r²SCAN predicts that Co at the [0001] Σ13 (31-40) symmetric tilt grain boundary in hcp Ru (one solute per 0.83 nm² of boundary area) (remark: not checked against measurements; the host has moments that may be an artifact) has a surface segregation energy from a substitutional site in bulk Ru, solute at its most stable site on either fracture surface (negative if bound) of -0.85 eV.